Formula  Symmetry  Case  Theory  Remark  Result
amorphous phase of In-Ga-Zn-O with 10:1:1 cation stoichiometry  -  In atom (bonded to 5 O at 2.07 to 2.17 Å) (the lower in coupling of 2 such), pristine, quenched model 2  r2SCAN with semicore states  such values missed their lab check, which had only other elements; a learned potential made the glass  QCC C_Q for In-115 214 MHz
ordered Hf$_{0.5}$Zr$_{0.5}$O$_2$  P$\bar{1}$  C$_{Hf}$, atomically ordered alloy  HSE06 hybrid DFT  this charge state isn't settled  nearest-neighbour distance d$_{NN}$ of C (neighbour: O), charge +4 1.26 Å; C dopant offset from the lattice site at q = +4 1.25 Å; nearest-neighbour distance d$_{NN}$ of C (neighbour: O), charge +2 1.27 Å; C dopant offset from the lattice site at q = +2 1.33 Å; nearest-neighbour distance d$_{NN}$ of C (neighbour: O), charge +1 1.27 Å; C dopant offset from the lattice site at q = +1 1.32 Å
AsH2(tBu) adsorbed on α-cristobalite SiO2(101) with 4.9 single silanols per nm²  -  intact molecule, surface coverage 0.61 nm^-2  RPBE-D3//r2SCAN+rVV10  the same calculation in r2SCAN+rVV10 missed its lab check  adsorption energy (negative if bound) -0.47 eV
HfO$_2$(001) (monoclinic phase, bare surface)  -  etch step Cl2(g) → Cl (on 1 Hf and 1 O) + Cl (on 2 Hf) (Cl2 breaking its Cl-Cl bond), 1.06 nm² supercell  ωB97M-V//r2SCAN+rVV10  not checked against measurements; a barrierless path may exist; a higher saddle may lie on the way; the saddle covers only a later part of the step; the saddle may be that of another motion; the surface is metastable, as it has a lower form  activation energy from the initial state -0.15 eV; apparent activation barrier relative to the separated reactants -1.43 eV; overall barrier (largest rise from any state to a later one) 0.00 eV
stack of MoSe2, WSe2 and WSe2 (bottom to top) in AbA BcB CbC stacking  -  atomic planes listed from the bottom, A/B/C for anions, layers strained to share one in-plane unit cell  HSE06 on r2SCAN+rVV10 geometries  not checked against measurements  theoretical electronic band gap 1.50 eV
reaction Rh(C2H4)2(Cp)* → Rh(cyclo[CCHCHCHCH])(C2H4)2* + H* on Rh(211) precovered with 15.7 H per nm²  -  supercell area of 1.78 nm²  harmonic transition-state theory on optB88-vdW//rev-vdW-DF2  the same calculation in rev-vdW-DF2 missed its lab check on clean surfaces' barriers; may be too fast, as any rise to the separated fragments isn't counted  log10 k$_f$(200 °C) in s⁻¹ 8.6; log10 k$_f$(300 °C) in s⁻¹ 9.4; log10 k$_f$(400 °C) in s⁻¹ 10.0
Cu  Fm$\bar{3}$m  H-H pair (interstitial H), cell with 108 lattice sites, solute–solute distance 3.59 Å, 1 bridging host atom, both H atoms 6-fold coordinated to Cu  r2SCAN meta-GGA  not checked against measurements  binding energy E$_b$ (positive values indicate an attractive interaction) -0.045 eV
cyclo[C(CHC)CHCHCHCHCH] adsorbed on Ru(10-11)  -  -  rev-vdW-DF2  this method missed its lab check  formation energy relative to CH$_4$(g) and H$_2$(g) 5.56 eV